DFT results

We ran r2SCANh on AlF7LaRb (P21, No. 4) and found that its ΔEf is -4.01 eV atom⁻¹.

When HIrO2 (R3m, No. 160) is calculated with r2SCAN, the ΔEf is -0.77 eV atom⁻¹.

We ran r2SCAN on Be4CoOs (P321, No. 150) and found that its ΔEf is 0.04 eV atom⁻¹.

When MgMnTe2 (Pnnm, No. 58) is calculated with r2SCAN+rVV10, the ΔEf is -0.76 eV atom⁻¹.

We ran PBE on AsBrSr (Pnma, No. 62) and found that its ΔEf is -1.42 eV atom⁻¹.

When La3PtAu2As3 (P-6m2) is calculated with r2SCAN, the ΔEf is -1.25 eV atom⁻¹.

We ran r2SCAN on LiSrAlAs2 (Pmc21) and found that its ΔEf is -1.00 eV atom⁻¹.

When CsLu2Se4Tl (P2/m, No. 10) is calculated with HSEsol, the ΔEf is -1.67 eV atom⁻¹.

When PmLuO3 (R3c) is calculated with r2SCAN, the ΔEf is -3.74 eV atom⁻¹.

We ran r2SCAN on Rb3TlF6 (I4/mmm) and found that its ΔEf is -2.55 eV atom⁻¹.

When BaFe2O6Pb (P4/mmm, No. 123) is calculated with r2SCAN, the ΔEf is -1.76 eV atom⁻¹.

When EuNi2Sb2 (I4/mmm, No. 139) is calculated with PBE, the ΔEf is -0.55 eV atom⁻¹.

When post-spinel NaO4V2 is calculated with r2SCAN, the ΔEf is -2.57 eV atom⁻¹.

When Re2V (I4/mmm, No. 139) is calculated with r2SCAN, the ΔEf is -0.25 eV atom⁻¹.

When CrO6Sn2Ta (R3, No. 146) is calculated with r2SCAN+rVV10, the ΔEf is -2.27 eV atom⁻¹.

We ran PBE on B4EuRe2Ru2 (P-4, No. 81) and found that its ΔEf is -0.34 eV atom⁻¹.

We ran r2SCAN+D4 on C2Cl3IrO2 (C2/m, No. 12) and found that its ΔEf is -0.81 eV atom⁻¹.

When B4Os3Sc (Cmcm, No. 63) is calculated with PBE, the ΔEf is -0.45 eV atom⁻¹.

When As2BaCu2Fe (Cmcm, No. 63) is calculated with r2SCAN, the ΔEf is -0.53 eV atom⁻¹.

When Cl3CrIV (C2/c, No. 15) is calculated with r2SCAN+U+rVV10, the ΔEf is -1.21 eV atom⁻¹.

We ran r2SCAN+rVV10 on CaF2P5Si5 (R3m, No. 160) and found that its ΔEf is -1.09 eV atom⁻¹.

When MgSnP2 (P-4m2) is calculated with r2SCANh, the ΔEf is -0.41 eV atom⁻¹.

We ran PBE on CsMgO4V (P63, No. 173) and found that its ΔEf is -2.50 eV atom⁻¹.

When Ba6O17V2W2 (R-3m, No. 166) is calculated with r2SCAN, the ΔEf is -3.03 eV atom⁻¹.